Computed values

When V8Ir (I4/mmm) is calculated with r2SCAN, the cell volume per atom is 13.3 Å3/atom.
We ran PBEsol on La6GePb2 (Amm2) and found that its electronic density of states near the Fermi level (within about 0.2 eV) is 0.924 states/eV per atom.
We ran HISS on an atomically thin sheet of NpSO5 (+2.4% biaxial strain in its plane) and found that its VBM depth below vacuum is 9.04 eV.
We ran r2SCAN on NiCu4Al2 (R-3m) and found that its electronic density of states near the Fermi level (within about 0.2 eV) is 0.356 states/eV per atom.
When SrCa2MoN4 (Pmn21) is calculated with PBEsol, the calculated E_gap is 2.64 eV.
When TaNbCo2Si4 (P-4m2) is calculated with OFR2, the electronic density of states near the Fermi level (within about 0.2 eV) is 0.784 states/eV per atom.
When PrMnTiSn2 (I-4m2) is calculated with MACE-MPA-0 (machine-learned potential), the min. optical phonon freq. at Γ (imag. as negative) is 72.72 cm-1.
We ran HSE06 on Ni8As2P (C2/m) (-0.8% biaxial strain in the (001) plane) and found that its electronic density of states near the Fermi level (within about 0.4 eV) is 0.315 states/eV per atom.
We ran SevenNet-0 (machine-learned potential) on In6AlAs2P5 (Cm) (remark: without LO-TO splitting) and found that its top zone-centre optical mode is 350 cm-1.
We ran PBEsol on NbCu4 (R-3m) and found that its formation energy from the elements is 0.14 eV/atom.
When CsMgBiBr6 (P-31c) is calculated with r2SCAN, the cell volume per atom is 40.6 Å3/atom.
When lithium cyanide (Pnma) is calculated with PBEsol, the G_Hill is 3.91 GPa, the E_VRH is 10.10 GPa, the polycrystalline transverse sound velocity is 1.930 km/s and the Debye characteristic temperature from elastic data is 247.5 K.
We ran LDA on Cl (Pbca) and found that its hole eff. mass (directional harmonic avg.) is 1.383 m_e.
When Li2BaGeO4 (I-42m) is calculated with HLE16, the conduction-band effective mass is 0.72 m_e.
We ran rVV10 on fluorotribromomethane (Pnma) and found that its conduction-band effective mass is 1.01 m_e.
When ordered TiS1.5Te0.5 (P3m1) is calculated with HSE06+D3(BJ), the electronic density of states near the Fermi level (within about 0.2 eV) is 0.227 states/eV per atom.
When VCu3 (P63/mmc) is calculated with r2SCAN (remark: not the ground state), the electronic density of states near the Fermi level (within about 0.2 eV) is 0.873 states/eV per atom, the spin polarization near the Fermi level is 41.58 %, the max. atomic spin moment m_s is 2.039 Bohr magnetons and the total-energy difference E − E_P4/mmm is 100.0 meV atom⁻¹.
We ran DD-r²SCANH on Cs2KZrOF5 (I4mm) and found that its calculated minimum direct band gap is 9.059 eV.
We ran PBEsol on NdPd2Sn2 (I4/mmm) (-3% uniaxial strain along [100], other dimensions held) and found that its calculated E_gap is 0.00 eV.
We ran PBEsol on ScBiO3 (Cc) (at 10 GPa) and found that its largest Sc–ligand distance in the first coordination shell is 2.084 Å and its relative volume change is -8.034 %.
We ran PBEsol on SrCo2B2 (Fddd) and found that its calculated E_gap is 0.00 eV.
We ran PBEsol on Au5AgSb (P4/mmm) (-4.5% biaxial strain in the (100) plane) and found that its cell volume per atom is 18.6 Å3/atom.
When Au2WS4 (I-42m) is calculated with r²SCAN+rVV10, the hole eff. mass (directional harmonic avg.) is 0.582 m_e, the G_Hill is 20.61 GPa, the E_VRH is 51.27 GPa, the C11 is 117.3 GPa and the C12 is 21.40 GPa.
When Mo2Ir3Au3 (Pmmn) is calculated with MACE-MPA-0 (machine-learned potential), the cell volume per atom is 15.9 Å3/atom.